Ga5As5H5I2BrCl2 (space group P3m1) | r2SCAN with independent particles and HSE06's gap, where absorption reaches 1 per μm (remark: 0.37 eV above the gap) | photon energy at which the absorption coefficient reaches 1 μm⁻¹: 1.78 eV
Cs6Cd6Te11 (space group P1), gap: HSE06, wavelength: 589, thickness: 500 | r2SCAN+rVV10 with independent particles and HSE06's gap, where absorption reaches 1 per μm | photon energy at which the absorption coefficient reaches 1 μm⁻¹: 1.29 eV
Mg2Zn3O8H8Br6 (space group P-1) | r2SCAN+rVV10 with independent particles and HSE06's gap, where absorption reaches 1 per μm (remark: by direct transitions alone, 0.08 eV above the indirect gap) | photon energy at which the absorption coefficient reaches 1 μm⁻¹: 2.41 eV
KInTe2 (space group I4/mcm) | r2SCAN with independent particles and HSE06's gap, where absorption reaches 1 per μm (remark: by direct transitions alone, 0.78 eV above the indirect gap) | photon energy at which the absorption coefficient reaches 1 μm⁻¹: 2.50 eV
MgFeScO4 (space group P4122), gap: HSE06, wavelength: 193, thickness: 500 | r2SCAN+U with independent particles and HSE06's gap, where absorption reaches 1 per μm | photon energy at which the absorption coefficient reaches 1 μm⁻¹: 4.39 eV
GaN3 (space group I4/mcm) | r2SCAN with independent particles and HSE06's gap, where absorption reaches 1 per μm (remark: by direct transitions alone, 0.72 eV above the indirect gap) | photon energy at which the absorption coefficient reaches 1 μm⁻¹: 2.01 eV
FeMoO3 (space group P-1) | r2SCAN+U with independent particles and r2SCAN+U's gap, where absorption reaches 1 per μm | photon energy at which the absorption coefficient reaches 1 μm⁻¹: 1.07 eV
GaSiTe (space group R-3m) | an independent-particle absorption spectrum (r2SCAN+rVV10, shifted to HSE06's gap) (remark: by direct transitions alone, 1.27 eV above the indirect gap) | photon energy at which the absorption coefficient reaches 1 μm⁻¹: 2.44 eV
CuAlAs4 (space group P41), gap: HSE06, wavelength: 589, thickness: 500 | r2SCAN with independent particles and HSE06's gap, where absorption reaches 1 per μm (remark: by direct transitions alone, 0.42 eV above the indirect gap) | photon energy at which the absorption coefficient reaches 1 μm⁻¹: 1.60 eV
Sr2AgO3 (space group Cmcm) | r2SCAN with independent particles and HSE06's gap, where absorption reaches 1 per μm (remark: by direct transitions alone, 0.04 eV above the indirect gap) | photon energy at which the absorption coefficient reaches 1 μm⁻¹: 1.98 eV
V2O3 (space group Ibca) | r2SCAN+U with independent particles and r2SCAN+U's gap, where absorption reaches 1 per μm | photon energy at which the absorption coefficient reaches 1 μm⁻¹: 1.21 eV
DyHS (space group P63/mmc) | r2SCAN+rVV10 with independent particles and HSE06's gap, where absorption reaches 1 per μm | photon energy at which the absorption coefficient reaches 1 μm⁻¹: 2.89 eV